Simulation summary

a-Al2O3 slab with 7.2 surface OH per nm², bis(acetylacetonato)dioxomolybdenum adsorbed on a full inhibitor layer of (dimethylamino)trimethylsilane (bound by SiMe3(NMe2) + H* → SiC3H9* + C2H7N; 2.7 per nm²), 1.11 nm² periodic slab model by optB88-vdW//r²SCAN+rVV10 (remark: not checked against measurements; one patch of a glass that a learned potential made; the slab has a lower form) → molecular adsorption energy (negative if bound) -1.17 eV